CHCHCHC* → CCHCHC* + H* on Ir(100)
functional: r2SCAN+rVV10//rev-vdW-DF2
remark: the same calculation in rev-vdW-DF2 missed its lab check
activation barrier relative to the adsorbed reactant: 0.51 eV

gallium nitride, B–Mn defect pair (B_Ga–Mn_Ga), charge +2, Cs symmetry, local vibrational mode: the 2nd highest of 8 found about its light atoms
functional: HSE06 at r2SCAN's lattice
vibrational frequency in the harmonic approximation: 935 cm-1

aluminum and tungsten co-doped HfO₂, monoclinic P21/c polymorph, 6.25% and 3.12% of cation sites respectively, stress-free, Hf₂₉Al₂WO₆₄ SQS supercell, one configuration
functional: r2SCAN+rVV10
remark: not checked against measurements
mean optical dielectric constant: 4.59

clean monoclinic HfO₂(1̄11) surface, Nb atom (in Cl4Nb; bonded to 4 Cl, and to 2 O of the surface) of reacted NbCl5 (split into Cl4Nb (on Hf and O) and Cl (on Hf)), surface concentration Γ = 0.76 nm⁻²
functional: r2SCAN on r2SCAN+rVV10 geometries
remark: other products may be lower
Bader atomic charge q(Nb) in the electronic ground state: 2.54 e